{"formula": "Y₄Mo₄O₁₁", "sg": "Pbam, #55", "xc": "r2SCAN+U", "hole mass parallel to the c-axis [mₑ]": 1.8}
{"formula": "Rb₂NiPd₂S₄", "sg": "Fmmm, #69", "xc": "DFT-r2SCAN", "a-axis hole effective mass [mₑ]": 15, "hole effective mass along the b axis [mₑ]": 15, "hole mass parallel to the c-axis [mₑ]": 28}
{"formula": "ScV2O6", "sg": "Cm", "xc": "r2SCAN+U", "hole effective mass along the b axis [mₑ]": 6.1, "mh at 11° to [100] [mₑ]": 43}
{"formula": "ScMoO₄Cl", "sg": "C2/m, #12", "xc": "DFT-r2SCAN", "hole effective mass along the b axis [mₑ]": 3.6, "mh* (20° from a*) [mₑ]": 25, "valence-band hole effective mass at an angle of 20° to c [mₑ]": 30}
{"formula": "Y(NH₃)(BH₄)₃", "sg": "Cmc2₁, #36", "xc": "r2SCAN+rVV10", "hole effective mass along the b axis [mₑ]": 1.3, "a-axis hole effective mass [mₑ]": 2.4, "hole mass parallel to the c-axis [mₑ]": 6.5}
{"formula": "Rb₃TlF₆", "sg": "I4/mmm, #139", "xc": "DFT-r2SCAN", "ab-plane hole mass [mₑ]": 0.97}
{"formula": "CsCdBr₃", "sg": "P6₃/mmc, #194", "xc": "r2SCAN+rVV10", "ab-plane hole mass [mₑ]": 1.2, "hole mass parallel to the c-axis [mₑ]": 2.4}
{"formula": "Na2SnO3", "sg": "C2/c", "xc": "DFT-r2SCAN", "mh at 19° to [100] [mₑ]": 13, "hole effective mass along the b axis [mₑ]": 13, "effective hole mass along a direction tilted 19° from the normal to the a–b plane [mₑ]": 17}
{"formula": "RbSb4F13", "sg": "I4/m", "xc": "r2SCAN+rVV10", "ab-plane hole mass [mₑ]": 10, "hole mass parallel to the c-axis [mₑ]": 7.6}
{"formula": "CsAg₂GaF₆", "sg": "R3̄, #148", "xc": "DFT-r2SCAN", "ab-plane hole mass [mₑ]": 31, "hole mass parallel to the c-axis [mₑ]": 24}
{"formula": "C₁₆H₁₂Mn₃N₂O₁₆", "sg": "P1̄, #2", "xc": "r2SCAN+rVV10", "valence-band hole effective mass at an angle of 3° to c [mₑ]": 19}
{"formula": "LaMoBO6", "sg": "P21/c", "xc": "DFT-r2SCAN", "hole effective mass along the b axis [mₑ]": 1.9, "mh at 2° to [100] [mₑ]": 12}
{"formula": "Cm₂(CN₂)NCl", "sg": "Cmmm, #65", "xc": "DFT-r2SCAN", "hole mass parallel to the c-axis [mₑ]": 0.77, "hole effective mass along the b axis [mₑ]": 6.0, "a-axis hole effective mass [mₑ]": 12}
{"formula": "MgCr₂S₄", "sg": "P3̄m1, #164", "xc": "r2SCAN+rVV10", "ab-plane hole mass [mₑ]": 1.5, "hole mass parallel to the c-axis [mₑ]": 2.8}
{"formula": "BaMnPF", "sg": "P4/nmm, #129", "xc": "DFT-r2SCAN", "ab-plane hole mass [mₑ]": 0.54}
{"formula": "C₈H₆BrNS₂", "sg": "P2₁, #4", "xc": "r2SCAN+rVV10", "hole effective mass along the b axis [mₑ]": 2.0, "valence-band hole effective mass at an angle of 2° to c [mₑ]": 38}